First-principles data

formula & space group & functional & S quadrupolar coupling constant CQ (absolute value) [MHz] & highest zero-field quadrupole resonance frequency of the S nuclei [MHz] \\
\hline
Cs2Pd(SO4)2 & P-1 & r2SCAN & 5.01 & 2.73 \\